Simulation summary

When HSi2O3Cl in P1, #1 is calculated with optB86b-vdW, the E_exf per unit area is 12.3 meV Å⁻², the monolayer ionization potential is 8.03 eV, the net magnetic moment per unit area of a freestanding monolayer is 0 μB per nm², the theoretical difference between the minimum direct gap and the fundamental band gap of the freestanding monolayer is 0.02 eV and the theoretical band gap increase from bulk to freestanding monolayer is 0.21 eV. We ran DFT-r2SCAN on GaZnBa in P63/mmc, #194 (nonmagnetic calculation) and found that its formation energy per atom is -0.4 eV/atom. When perovskite calcium ferrate(IV) in Pnma, #62 is calculated with DFT-r2SCAN, the calculated density is 4.54 g/cm3, the energy relative to the most stable decomposition products is -30 meV/atom and the atomization energy per atom is 5.33 eV/atom. We ran r²SCANh on CdTlO2Br in P21/m, #11 and found that its cell volume per atom is 20 Å³ per atom. When Pt5TiGd2Se in I4/mmm, #139 is calculated with DFT-r2SCAN, the cell volume per atom is 19 Å³ per atom. We ran HSEsol on NaKCsSb in F-43m, #216 and found that its cell volume per atom is 35 Å³ per atom. We ran PBE linear response, Monte Carlo on TcReBa2O6 in Fm-3m, #225 (transition: Curie) and found that its TC from linear-response Jij is 878 K. When Sm3CBi in Cmcm, #63 is calculated with DFT-r2SCAN (remark: 4f moments left out), the net magnetic moment μ is 0.2 Bohr magnetons per atom. We ran DFT-r2SCAN on HoNiC2 in Amm2 and found that its formation energy per atom is -0.5 eV/atom. We ran r²SCAN+rVV10 on Ba2PbCl6 in P-62m and found that its formation energy per atom is -2.5 eV/atom. We ran DFT-r2SCAN on Ge2RuI6 in C2/m, #12 and found that its clamped-ion permittivity ε∞ computed with the r2SCAN functional is 6.96. We ran DFT-r2SCAN on Sr4Ni2O11As2 in R-3m, #166 and found that its theoretical minimum direct band gap is 2.24 eV. When Ca5TlSi2 in I4/mcm is calculated with DFT-r2SCAN, the calculated density is 3.32 g/cm3 and the atomization energy per atom is 3.27 eV/atom. When Dy3Te2S3 in C2/m, #12 is calculated with DFT-r2SCAN, the energy relative to the most stable decomposition products is 0 meV/atom. When yttrium metaborate in Ibam, #72 is calculated with DFT-HSE06, the theoretical minimum direct band gap is 7.20 eV. When EuCaSi4 in I-4m2, #119 is calculated with DFT-r2SCAN, the cell volume per atom is 21 Å³ per atom.